Computed values

crystal & case & functional & maximum force opposing ejection of the Cl atom [eV/Å] & vertical rise Δz of Cl at maximum force [Å] & polar emission angle as the Cl comes clear of the surface [degrees] & parallel kinetic energy E$_{∥}$ of Cl on clearing the surface [eV] & E$_{kin}$ of the slab at the instant the ejected Cl clears the surface [eV] & maximum atomic displacement in the slab as the Cl atom clears the surface [Å] \\
\hline
Cl/W(110) at a coverage of 1.2 atoms/nm² & recoil ejection of Cl from the surface, single trajectory, topmost Cl bonded to 3 W atoms of the slab and given 4.43 eV of kinetic energy along the outward normal, 0.85 nm² supercell, T = 0 K & r2SCAN molecular dynamics & 2.08 & 0.77 & 5 & 0.00 & 0.05 & 0.13 \\
Cl-covered Si(111) with one Cl adsorbed on each first-layer Si atom & recoil ejection of Cl from the surface, one trajectory with 4.977 eV imparted along the outward normal to the topmost atom, Cl, held to the surface by 1 Cl-Si bond, 1.15 nm² surface cell at 0 K & r2SCAN molecular dynamics & 2.83 & 0.51 & 0 & 0.00 & 0.21 & 0.43 \\